Computed values

rVV10 predicts that Ga<sub>4</sub>BiSb<sub>3</sub> (I4mm) has a bulk modulus of 31 GPa.
DFT-HSE06 gives MoCuZn (P4mm) a bulk modulus of 157 GPa.